First-principles data

Ba2NdPaAs4 in P2/m was studied in DFT-HSE06 (remark: 4f levels left out), where its calculated band gap E_g equals 0.38 eV.
Within DFT-r2SCAN, LaPd2Si2 in I4/mmm is found to have a d_NN(Si–Si) of 2.41 Å, a shortest Pd–Si distance of 2.50 Å and a shortest La–Si distance of 3.27 Å.
C6H10CoO6 in C2/c was studied in r2SCAN+U+rVV10, where its average QTAIM charge of Co equals 1.49 e, its average QTAIM charge of H equals 0.18 e, its average QTAIM charge of C equals 0.70 e and its average QTAIM charge of O equals -1.25 e.
FrGdSe4 in P4/nbm was studied in r2SCAN+rVV10, where its volume equals 30.2 Å³ per atom.
Within r2SCAN+rVV10, rocksalt tin antimonide is found to have a ratio of absorption cross-section to particle volume for a small sphere suspended in water at wavelengths of 400 to 700 nm of 5.5 μm²/μm³ and a ratio of absorption cross-section to particle volume for a small sphere suspended in water at wavelengths of 700 to 1350 nm of 1.7 μm²/μm³.
Sc4CuC2 in Cmcm was studied in DFT-r2SCAN, where its main component V_zz of the EFG tensor at Cu equals 2.53 ×10²¹ V/m², its Cu-site field-gradient asymmetry parameter equals 0.59, its magnitude of e²qQ/h at the Cu site equals 13.5 MHz, its highest-frequency Cu NQR line equals 7.12 MHz, its main component V_zz of the EFG tensor at C equals 0.58 ×10²¹ V/m² and its C-site field-gradient asymmetry parameter equals 0.83.
SrPdCuSbAs in P4/nmm was studied in DFT-r2SCAN, where its number of 4d electrons per palladium atom in filled states equals 9.3, its centre of gravity of the occupied Pd 4d states with respect to the Fermi energy equals -3.63 eV, its number of 3d electrons per copper atom in filled states equals 9.8, its centre of gravity of the occupied Cu 3d states with respect to the Fermi energy equals -3.01 eV, its number of 5s electrons per antimony atom in filled states equals 1.7 and its centre of gravity of the occupied Sb 5s states with respect to the Fermi energy equals -9.73 eV.
Within DFT-r2SCAN, AgGa4Al in C2/c is found to have a width of the energy range where the principal components of Re ε differ in sign of 0.00 eV and an average interband ε₂ between 800 and 2500 nm of 87.